compound & symmetry & system & method & remark & result \\
\hline
orthorhombic ammonium lithium sulfate & Pna2$_{1}$ & - & DFT (r2SCAN) & has imaginary modes; without LO-TO splitting & ω$_{max}$(Γ) 3469 cm⁻¹ \\
alpha-trizinc divanadate & - & electrons & r²SCAN+SOC & - & absolute Seebeck coefficient S(T = 900 K) at doping level N = 1e+18 cm⁻³ -843 uV/K; absolute Seebeck coefficient S(T = 900 K) at doping level N = 1e+19 cm⁻³ -645 uV/K; absolute Seebeck coefficient S(T = 900 K) at doping level N = 1e+20 cm⁻³ -446 uV/K; absolute Seebeck coefficient S(T = 900 K) at doping level N = 1e+21 cm⁻³ -249 uV/K \\
CaTe2O5 & P21/c & electrons & HSE06+SOC & - & absolute Seebeck coefficient S(T = 900 K) at doping level N = 1e+18 cm⁻³ -653 uV/K; absolute Seebeck coefficient S(T = 900 K) at doping level N = 1e+19 cm⁻³ -456 uV/K; absolute Seebeck coefficient S(T = 900 K) at doping level N = 1e+20 cm⁻³ -263 uV/K; absolute Seebeck coefficient S(T = 900 K) at doping level N = 1e+21 cm⁻³ -100 uV/K \\
monoclinic Ag$_{2}$P$_{2}$O$_{5}$F$_{2}$ & C2/c & electrons & r²SCAN+SOC & - & absolute Seebeck coefficient S(T = 900 K) at doping level N = 1e+18 cm⁻³ -547 uV/K; absolute Seebeck coefficient S(T = 900 K) at doping level N = 1e+19 cm⁻³ -350 uV/K; absolute Seebeck coefficient S(T = 900 K) at doping level N = 1e+20 cm⁻³ -166 uV/K \\
tetragonal TlPd$_{5}$P & P4/mmm & - & DFT (r2SCAN) & - & phonon cutoff energy 41 meV \\
orthorhombic bismuth oxide iodate & Pca2$_{1}$ & - & r²SCAN and r²SCAN+rVV10 & - & refractive index n$_{a}$ (E ∥ a) 2.352; refractive index for light polarized along the b axis 2.228; n (E ∥ c) 2.350 \\
monoclinic RuGdSr$_{2}$O$_{6}$ & P2$_{1}$/c & for T = 300 K & DFT (r2SCAN) & - & cubic anharmonic force as a percentage of the harmonic force at classical thermal displacements 15; percent of heat-carrying phonon scattering due to four-phonon processes 10; 100 × κ$_{C}$/(κ$_{P}$ + κ$_{C}$) 13 \\
Ba2GaSbO & P21/m & - & HSE06+SOC & - & intrinsic Seebeck coefficient along the direction of highest electrical conductivity at 300 K -386 uV/K; intrinsic Seebeck coefficient along the direction of highest electrical conductivity at 600 K -248 uV/K; intrinsic Seebeck coefficient along the direction of highest electrical conductivity at 900 K -188 uV/K; thermoelectric power of the undoped crystal along its second-best conducting axis at 300 K -444 uV/K; thermoelectric power of the undoped crystal along its second-best conducting axis at 600 K -201 uV/K; thermoelectric power of the undoped crystal along its second-best conducting axis at 900 K -124 uV/K \\